Simulation summary

SrLaGe4 (I-4m2) by TM => density of states within about 0.2 eV of the Fermi energy 0.407 states/eV per atom
RbMnSe$_{2}$ (I$\bar{4}$m2, no. 119) by PBEsol+SOC => density of states within about 0.2 eV of the Fermi energy 0.451 states/eV per atom, highest spin magnetic moment among all atomic sites 3.671 μ_B, max. abs. orbital moment on a single atom 0.032 μ_B
MgZr$_{3}$Pt$_{2}$PdAl$_{2}$ (Amm2, no. 38), (010)-oriented surface, 18.6 Å slab by HSE => density of states within about 0.2 eV of the Fermi energy 0.476 states/eV per atom
TaRh$_{2}$Ga (P4/mmm, no. 123), (110)-oriented surface, 6.1 Å slab by r2SCAN+SOC => density of states within about 0.2 eV of the Fermi energy 0.615 states/eV per atom
Sr$_{3}$InAlSi$_{2}$ (Imm2, no. 44), (010)-oriented surface, 11.9 Å slab by HSE12s => density of states within about 0.2 eV of the Fermi energy 0.368 states/eV per atom
Ca$_{2}$NiC$_{2}$ (P$\bar{3}$m1, no. 164) by GGA-PBEsol => density of states within about 0.2 eV of the Fermi energy 0.533 states/eV per atom, shear modulus (VRH average) 24.04 GPa, Young's modulus (Voigt–Reuss–Hill average) 65.58 GPa, c$_{11}$ 101.2 GPa, c$_{12}$ 48.44 GPa, c$_{13}$ 28.15 GPa
LaAg$_{3}$Zn$_{2}$ (P6$_{3}$/mmc, no. 194), (10$\bar{1}$0)-oriented surface, 3.9 Å slab by HSE => density of states within about 0.2 eV of the Fermi energy 0.533 states/eV per atom
Y$_{5}$PdAl$_{4}$ (P4/mmm, no. 123), (110)-oriented surface, 5.0 Å slab by GGA-PBEsol => density of states within about 0.2 eV of the Fermi energy 0.861 states/eV per atom
MgZr, (001)-oriented slab, thickness ≈ 10 Å, indexed as {100} in the underlying cubic cell by HSE => density of states within about 0.2 eV of the Fermi energy 0.973 states/eV per atom
Fe$_{8}$Si (I4/mmm, no. 139), (101)-oriented surface, 9.3 Å slab by HSE => density of states within about 0.2 eV of the Fermi energy 0.349 states/eV per atom, spin polarization near E$_{F}$ -33.37 %, highest spin magnetic moment among all atomic sites 3.143 μ_B
NiAs-type CoS (P6$_{3}$/mmc, no. 194), (10$\bar{1}$0)-oriented surface, 11.4 Å slab by rev-vdW-DF2 => density of states within about 0.2 eV of the Fermi energy 0.864 states/eV per atom
La3Cu2Sn2 (Immm) by GGA-PBEsol => density of states within about 0.2 eV of the Fermi energy 0.905 states/eV per atom, spin polarization near E$_{F}$ 12.89 %, shear modulus (VRH average) 22.47 GPa, Young's modulus (Voigt–Reuss–Hill average) 60.02 GPa, highest spin magnetic moment among all atomic sites 0.099 μ_B, VRH Poisson's ratio 0.336
Ba2FeBiO6 (Fm-3m), (110) surface, 11.7 Å film by r2SCAN+rVV10 (remark: not the ground state) => density of states within about 0.2 eV of the Fermi energy 0.045 states/eV per atom, spin polarization near E$_{F}$ 84.17 %, highest spin magnetic moment among all atomic sites 2.871 μ_B
Y$_{2}$NiIn, (110)-oriented slab, slab thickness of about 7 Å, indexed in the ordered cell, In atoms nearest the surface replaced with Mg by r²SCAN => density of states within about 0.2 eV of the Fermi energy 0.842 states/eV per atom
Ta$_{2}$Mo$_{3}$ (P4/mmm, no. 123), (110)-oriented surface, 6.7 Å slab by r²SCAN => density of states within about 0.2 eV of the Fermi energy 0.972 states/eV per atom
BaMgAuZn (R3m, no. 160), (11$\bar{2}$0)-oriented surface, 9.4 Å slab by r2SCAN+SOC => density of states within about 0.2 eV of the Fermi energy 0.640 states/eV per atom